Calculated properties

At the r²SCAN level, MgZnGeO₄ (Imma, orthorhombic) shows a ratio of bulk modulus to shear modulus of 2.03, a speed of longitudinal sound waves of 7.63 km/s, a S-wave velocity VS of 4.16 km/s, an average sound velocity of 4.64 km/s, a ΘD of 638 K and a minimum lattice thermal conductivity of 1.9 W m-1 K-1.